Simulation summary

| compound | space group | system | theory | remark | result |
|---|---|---|---|---|---|
| Sr2NbN3 | C2/c | - | DFT (r2SCAN) | - | mass per unit volume 4.85 g/cm3; formation energy with respect to competing phases -203 meV atom⁻¹; E_coh per atom 5.36 eV per atom |
| hexagonal RhNi3CaC | P6/mmm | - | r2SCAN+rVV10 | - | K0 169 GPa |
| orthorhombic Ba3GeCl2 | Immm | - | r2SCANh | - | total magnetic moment per atom 0.00 μB/atom |
| tetragonal AlGaCu2Se4 | I-4 | - | r2SCAN+rVV10 | - | total magnetic moment per atom 0.00 μB/atom |
| tetragonal SnMgCu2Te4 | I-42m | point defect Mg_i | the study of a defect (r2SCAN+rVV10, against HSE06's band edges) | - | defect formation energy for a midgap Fermi level, minimized over the allowed atomic chemical potentials 2.01 eV; midgap interstitial formation energy E_form relative to the elemental phase 0.17 eV |
| Ag2InGaTe4 | I-4 | - | r2SCAN+rVV10 | - | mass per unit volume 5.95 g/cm3; formation energy with respect to competing phases 2 meV atom⁻¹; E_coh per atom 3.07 eV per atom |
| tetragonal GaVHf | I4/mmm | - | DFT (PBEsol) | - | calculated energy band gap 0.00 eV |
| tetragonal Ni2ZrSi2(103) | I4/mmm | - | DFT (r2SCAN) | on (103), N next to Si and Zr, H to Ni and Zr | r2SCAN energy of NH3 fragments coadsorbed on neighboring sites -1.04 eV |
| monoclinic CaTe3O8 | C2/c | - | DFT (r2SCAN) | - | high-frequency dielectric constant ε∞ (r2SCAN) 4.49 |
| monoclinic Lu12Sb3AsO28 | C2/m | - | r2SCANh | - | total magnetic moment per atom 0.00 μB/atom |
| GdAl2Si2 | P-3m1 | (0001) surface | DFT (r2SCAN) | - | electron work function 4.21 eV |
| orthorhombic TiZrB2(001) | Amm2 | - | DFT (r2SCAN) | - | r2SCAN E_ads(NH3, molecular) -1.04 eV |
| cubic ZnRh2Si(210) | Fm-3m | - | DFT (r2SCAN) | - | electron work function 4.58 eV |
| orthorhombic InMgBr3 | Pnma | - | r2SCAN+rVV10 | - | total magnetic moment per atom 0.00 μB/atom |
| ZrGe | Pnma | - | DFT (r2SCAN) | - | Wulff shape elongation 1.13; flatness of the Wulff construction 1.007; fractional area of the dominant set of symmetry-equivalent faces on the Wulff polyhedron 45 %; average surface energy of the equilibrium crystal shape 1.37 J/m2; energy of formation of a 5 nm nanocrystal -0.660 eV per atom; Wulff shape sphericity Ψ 0.90 |
| orthorhombic AuSc2(102) | Pnma | - | DFT (PBEsol) | - | surface energy 1.51 J/m2 |
| Zr5ZnSb3 | P63/mcm | (10-10) surface | DFT (r2SCAN) | on (10−10), with the saddle 0.28 eV below the gas | r2SCAN NH3(g) dissociative chemisorption barrier 0.00 eV |
| trigonal Al2NiS4 | P-3m1 | - | r2SCAN+rVV10 | - | total magnetic moment per atom 0.00 μB/atom |
| monoclinic SnTeS | P2_1/c | - | r2SCAN+rVV10 | - | smallest vertical gap to the next band up among states near the conduction band edge 0.01 eV; minimum directional electron effective mass 0.49 mₑ; electron effective mass in the heaviest direction 1.18 mₑ; splitting between the spin-up and spin-down conduction band minima 0.00 eV; interband spacing to the next-higher band at the electron band edge 0.10 eV; minimum VB1–VB2 splitting over states near the VBM 0.11 eV |
| rhombohedral ZrB(0001) | R-3m | - | RPBE | - | OH adsorption energy using the revised PBE functional of Hammer, Hansen and Nørskov -2.36 eV |
| orthorhombic Co5Mn6Ge | Imm2 | - | DFT (r2SCAN) | - | formation energy per atom -0.20 eV per atom |
| normal spinel Al2MgO4 | - | - | PBEsol with ACBN0's U's | - | average ACBN0 Hubbard U on the p orbitals of the most electronegative anion 9.8 eV |
| tetragonal Al4Nb2Tb | I4/mmm | - | DFT (r2SCAN) | - | atomic volume 18.6 Å³/atom |
| Cu4ZrS4 | I-42m | - | hybrid DFT (HSE06) | - | calculated direct band gap 2.06 eV; calculated band gap with SOC 1.63 eV |
| triclinic TiRh7Mn6La2O24 | P1 | - | hybrid DFT (HSE06) | - | formation energy per atom -1.80 eV per atom |
| Sr3Hg2Sn3 | Cmcm | (010) surface | DFT (r2SCAN) | - | r2SCAN E_ads(H2, molecular) -0.10 eV |
| Sr2ReN3 | Cmce | (100) surface | DFT (r2SCAN) | - | electron work function 2.52 eV |
| alpha-Bi2O5Se | - | - | r2SCAN+rVV10 | - | modulus of rigidity (G) 25 GPa; elastic modulus (E) 65 GPa |
| monoclinic PSe2 | C2 | - | optB86b-vdW | - | calculated energy band gap 0.97 eV |
| y-Y2Si2O7 | - | point defect H_i | derived from the study of a defect (r2SCAN, against HSE06's band edges), and from the study of self-trapping (r2SCAN, with the carrier's self-interaction removed) | - | ΔE for replacing h⁺ with H⁺ -1.08 eV |
| monoclinic VCrSe3 | P2_1/m | - | r2SCAN+rVV10 | - | largest atomic magnetic moment 2.85 μB; Js 0.00 T; energy change from FM to the most stable non-FM ordering -5 meV per magnetic atom |
| orthorhombic ReTbB4 | Pbam | - | DFT (r2SCAN) | - | mass per unit volume 10.34 g/cm3; formation energy with respect to competing phases -25 meV atom⁻¹; electronic density of states at the Fermi level N(EF) 0.25 per eV per atom |